DFT results

Compound, Space group, Functional, Screening parameter μ [Å⁻¹]
TlSb₃N₃₆, P1, a fit to the RPA's screening (on r2SCAN's bands), 1.26
PdRb₂GeO₄, P4₂/n, a fit to the RPA's screening (on r2SCAN's bands), 1.23